Computed values

With DFT-PBEsol, we obtain for a (001) slab of PdSi in #59 (15.0 Å thick film) a surface energy σ of 1.21 J/m^2.

Calculations on a (110) slab of bcc Fe in #229 (17.7 Å thick film) with DFT-PBE (remark: doubtful: it includes the strain energy of another functional's geometry) yield a surface energy σ of 2.45 J/m^2. Experimentally, Fe (Im-3m) has a mean surface energy of 2.1 J/m² (generally measured just below the melting point).

With MACE-MPA-0 (machine-learned potential), we obtain for a (110) slab of FeCo$_{2}$Pt in #47 (4.2 Å thick film) a surface energy σ of 1.76 J/m^2.

Calculations on a (100) slab of ordered In$_{0.75}$Ga$_{0.25}$Te in #121 (8.2 Å thick film) with DFT-r2SCAN (remark: doubtful: it includes the strain energy of another functional's geometry) yield a surface energy σ of 0.13 J/m^2.

Calculations on a (10-11) slab of PtNi$_{2}$ in #164 (6.4 Å thick film) with DFT-PBEsol yield a surface energy σ of 2.40 J/m^2.

Calculations on a (010) slab of Hf$_{2}$ZrTi$_{2}$N$_{5}$ in #44 (4.4 Å thick film) with DFT-PBEsol yield a surface energy σ of 1.61 J/m^2.

Calculations on a (010) slab of Sr$_{3}$P$_{4}$ in #43 (12.9 Å thick film) with DFT-r2SCAN yield a surface energy σ of 0.60 J/m^2.

Calculations on a (110) slab of RuNiCu in #107 (5.5 Å thick film) with MACE-MPA-0 (machine-learned potential) yield a surface energy σ of 2.05 J/m^2.